First-principles data

Crystal	Space group	Method	Calculated minimum vertical gap between the valence and conduction bands [eV]
calcium metagermanate perovskite	Pnma	B3LYP	3.95